DFT results

When rhombohedral Bi₂O₈Sr₃ (R3̄m) is calculated with PBEsol, the frequency of the lowest Γ-point optical mode (negative values denote imaginary frequencies) is -125.4 1/cm.
When trigonal C₃Ge₂Si₅ (P3m1) is calculated with SCAN (remark: doubtful: it includes the strain energy of another functional's geometry), the formation energy is 0.15 eV atom⁻¹.